Calculations on gaseous Nb(iPr)F4⁻ (doublet, anion of: tetrafluoro(isopropyl)niobium) with ωB97X-D3(BJ) yield a Nb–C distance (center to ligand) of 2.174 Å, a shortest Nb–F bond length (central atom to ligand) of 1.906 Å, a longest Nb–F distance from the central atom to a ligand of 1.998 Å, a smallest angle between Nb–C and Nb–F bonds at the same Nb atom of 89 °, a largest angle subtended at Nb by C and F of 111 ° and a minimum F-Nb-F angle of 89 °.